bare rutile TiO2(110), ordered monolayer of the amine C18H39N (R-NH2 → RNH2*, R = octadecyl), 5.23 molecules per nm², 2 per cell; optB88-vdW on rev-vdW-DF2 geometries (remark: not checked against measurements; sensitive to the slab's thickness; not every molecule is bonded to the surface); reaction energy per molecule relative to the uncoated surface and gas-phase molecules (negative = favorable) -3.13 eV
CH3N on aluminum-terminated D0₂₃-structured ZrAl3(110); rev-vdW-DF2 (remark: this method missed its lab check); formation energy referenced to gas-phase CH4, NH3 and H2 -0.11 eV
p(2×2) asymmetric-dimer model of clean Si(100), one impact of a neutral 25 eV Ne atom, incident perpendicular to a 0 K slab, targeted 0.1 Å from the uppermost Si atom, undeflected path passing 0.10 Å from a top Si atom and 1.82 Å from one 1.4 Å below the top, depths positive below and negative above the uppermost host atom; r2SCAN molecular dynamics (remark: one trajectory, not a mean); increase in potential energy at t = 0.8 fs 0.05 eV; increase in potential energy at t = 5.1 fs 0.30 eV; increase in potential energy at t = 9.3 fs 1.65 eV; increase in potential energy at t = 13.8 fs 6.59 eV; increase in potential energy at t = 17.1 fs 13.98 eV; increase in potential energy at t = 29.6 fs 2.58 eV
Pt(111)/w-AlN(0001)/Pt(111) capacitor in short circuit, 8 cation planes thick, fcc Pt strained to fit the film, abrupt single-domain model, with 1/3 N removed for each outermost cation at its top interface, polarized away from the top interface; r2SCAN+rVV10 (remark: the same calculation in HSE06 missed its lab check; an electrode reconstructed); n-type Schottky barrier with polarisation pointing away from the interface 2.90 eV; electron injection barrier at the electrode to which the polarization points 3.41 eV; hole Schottky barrier height with polarization pointing away from the interface 2.04 eV; depth of the valence-band maximum below the electrode Fermi level (P toward the interface) 1.53 eV